Computed values

HSE06-D3(BJ)//r2SCAN+rVV10 with a ωB97M-V cluster correction predicts that the reaction N-SiH(NMe2)2* + NH3 + NH3 → N-SiH(NH2)(NMe2)* + HNMe2 + NH3 (co-reactant's ligand exchange; following N-H* + SiH(NMe2)3 → N-SiH(NMe2)2* + HNMe2; the grafted Si is bonded to one NH of the surface) on β-Si3N4(0001) with 6.0 NH2 and 6.0 NH per nm² (1.50 nm² cell) (remark: not checked against measurements) has an E_ads of both molecules co-adsorbed before reaction, negative when bound of -0.66 eV, an energy of reaction ΔEr (reactants and products both separated) of 0.27 eV, an energy of the adsorbed products relative to the separated reactants, prior to desorption of -0.43 eV and a ΔE_des of both gas products of 0.70 eV.

rev-vdW-DF2//r2SCAN+rVV10 predicts that the etch step (*O)3SiCl + HF(g) + NH3(g) → (*O)2SiClF + *OH + NH3(g) (HF breaking the Si-O back bond, with NH3 as the proton's relay) on α-cristobalite SiO2(101) with a surface chlorine density of 4.9 nm⁻² (1.63 nm² slab model) (remark: not checked against measurements) has a combined adsorption energy E_ads of both molecules in the pre-reaction complex (negative if favourable) of -0.94 eV, an energy of reaction for infinitely separated reactants and products of 0.20 eV, an E(separated products) − E(separated reactants) at the best site found of -0.28 eV and a ΔE (separated reactants → adsorbed products) of -0.43 eV.

r2SCAN+rVV10 predicts that the etch step (*O)Si(OH)3 + H2O(g) + H2O(g) → *OH + H2O(g) + Si(OH)4(g) (H2O breaking the last Si-O back bond, with a second H2O as the proton's relay; once the site has reacted with 2 H2O) on amorphous Si2N2O with 1.7 NH2, 3.4 OH and 3.4 NH per nm² (at the Si that starts bonded to O at 1.62, O at 1.63, O at 1.63 and O at 1.68 Å, whose 1.68 Å bond breaks, 1.18 nm² cell) (remark: not checked against measurements; one patch of a glass that a learned potential made; one site of one small amorphous model; the surface is metastable, as it has a lower form) has a combined adsorption energy E_ads of both molecules in the pre-reaction complex (negative if favourable) of -1.50 eV.

r2SCAN+rVV10 predicts that the etch step (*Ge)2(*GeH)Ge(SH) + HF(g) + HF(g) → (*Ge)2(*GeH)GeF + HF(g) + H2S(g) (HF replacing SH, with a second HF as the proton's relay) on half-SH, half-H terminated Ge(100)-(2×1) surface (one of each per dimer, every SH on the same side of the row) (initial geometry of the site Ge: Ge–S 2.26 Å, Ge–Ge 2.45, 2.46 and 2.50 Å, 1.28 nm² in-plane cell) (remark: not checked against measurements) has a combined adsorption energy of the two reactant molecules before reaction (negative = exothermic) of -1.04 eV.

r2SCAN+rVV10 predicts that the etch step (*GeH)(*Si)2Si(OH) + HF(g) + HF(g) → (*GeH)(*Si)SiF(OH) + *SiH + HF(g) (HF breaking the Si-Si back bond, with a second HF as the proton's relay) on OH/H-terminated Si0.5Ge0.5(100) (OH on Si and H on Ge in each dimer, alternating sides of the row) (Si site, nearest neighbors before the step: O 1.66 Å, Si 2.35 Å, Si 2.36 Å, Ge 2.47 Å, bond broken: 2.35 Å, cell area: 1.22 nm²) (remark: not checked against measurements; one random arrangement of the alloy) has a combined adsorption energy E_ads of both molecules in the pre-reaction complex (negative if favourable) of -1.44 eV, an energy of reaction for infinitely separated reactants and products of -0.69 eV, an E(separated products) − E(separated reactants) at the best site found of -1.09 eV and a ΔE (separated reactants → adsorbed products) of -1.25 eV.